| formula | method | distance to the nearest Rh atom (at the easiest hop's saddle) [Å] | height above the clean surface's outermost atom (at the easiest hop's saddle) [Å] | Bader charge (at the easiest hop's saddle) [e] | magnitude of its Hirshfeld spin moment (at the easiest hop's saddle) [μB] |
|---|---|---|---|---|---|
| Mg/Rh(111) (single adatom) | PBEsol | 2.51 | 2.07 | 1.22 | 0.00 |